First-principles data

crystal, symmetry, theory, 450 nm reflectance [%], 550 nm reflectance [%], 633 nm reflectance [%], 650 nm reflectance [%]
YMnSi, P4/nmm, r2SCAN meta-GGA, 46, 47, 51, 50
Ni4ZnSb, C2/m, r2SCAN meta-GGA, 40, 50, 57, 58
Pd5AlGe, P4/mmm, r2SCAN meta-GGA, 62, 65, 65, 64
monoclinic Ni2Sc3Ge4, C2/m, r2SCAN meta-GGA, 47, 48, 49, 49
monoclinic In3Au8Ag2, C2/m, r2SCAN meta-GGA, 65, 73, 79, 79
rhombohedral Cu3Ca2Si, R-3m, r2SCAN meta-GGA, 53, 71, 74, 73
trigonal Mo2NbTi6, P-3m1, r2SCAN meta-GGA, 52, 56, 60, 61
rhombohedral La8SiTe4S3, R-3m, r2SCAN+rVV10, 26, 22, 20, 21
tetragonal Mn3Cr2Ti, P4/mmm, r2SCAN meta-GGA, 41, 40, 42, 42
BaSrInGa, Amm2, r2SCAN meta-GGA, 48, 50, 46, 46
monoclinic Pt2Rh3Ti4, C2/m, r2SCAN meta-GGA, 55, 54, 55, 54
monoclinic IrRhLa3, C2/m, r2SCAN meta-GGA, 47, 44, 45, 45